1. Ta3Se5S, sheet: DFT (PBEsol) (remark: doubtful) DOS near EF (about ±0.4 eV) 0.635 states/eV per atom
2. Hg2ZnS2Se in P3m1, (11-20) surface, 8.3 Å film: DFT (r2SCAN) calculated minimum vertical band gap 1.310 eV
3. PtNiSi in P3m1, (11-20) surface, 7.8 Å film: r²SCAN+rVV10 (remark: doubtful: it includes the strain energy of another functional's geometry) specific surface energy 2.15 J/m²
4. Pt2GeSi in Pmn21: PET-OMat-S (machine-learned potential) volume per atom 16.1 Å^3/atom
5. HfTi2MoN4 in P3m1: DFT (PBE) DOS near EF (about ±0.4 eV) 0.529 states/eV per atom
6. NbWSe4 in Cm, sheet, 2 layers: DFT (LDA) workfunction 5.71 eV
7. MgHgZn3S5 in Cm, neutral magnesium on the zinc site (Mg_Zn) (site 2 of 3), 30-atom cell: DFT (PBEsol) average outward relaxation of the first-neighbor shell around the defect 0.089 angstrom, largest displacement of a host atom 0.096 angstrom
8. Rb3TlGa4Se4Te4 in C222: HSE06@PBE calculated energy gap 1.97 eV
9. MnOF in Pnma, sheet, 2 layers: DFT (LDA) workfunction 6.95 eV
10. NiSi, (001) film, about 11 Å thick: DFT (PBE) DOS near EF (about ±0.2 eV) 0.407 states/eV per atom
11. Ga2Al2AsSb3 in Cm: PET-OMat-S (machine-learned potential) compression modulus 50 GPa
12. Ga2Te3 (digallium tritelluride) in Cc, (010)-oriented surface, 12.9 Å film: DFT (PBE) mean nearest-neighbor separation 2.615 angstrom, distance between the top and bottom atomic planes of the slab 11.22 angstrom, minimum interatomic distance 2.556 angstrom
13. ScAl2GaO6 in R3: DFT (PBE) electron effective mass m* 0.48 mₑ
14. GaAl3N4 in P3m1, germanium at the gallium position (Ge_Ga), 1 in 4: PET-OMat-S (machine-learned potential) ΔE_sub 1.28 eV
15. SnGeS2Se2, sheet: DFT (PBE) ionization energy 5.93 eV
16. Ti3N2 in R-3c, (0001)-oriented surface, 7.2 Å film: DFT (r2SCAN) mean nearest-neighbor separation 1.982 angstrom, distance between the top and bottom atomic planes of the slab 6.442 angstrom, minimum interatomic distance 1.906 angstrom